We ran r²SCAN on the neutral v<sub>La</sub> defect in La<sub>2</sub>Pd<sub>2</sub>Bi (P4/mbm) (30-atom host supercell) and found that its electronic density of states near the Fermi level (within about 0.4 eV) is 0.570 states/eV per atom.

We ran r²SCAN on a (10-11)-oriented Nb<sub>6</sub>Cr<sub>7</sub> surface (R-3m) (12.5-Å-thick slab) and found that its WF is 3.9 eV.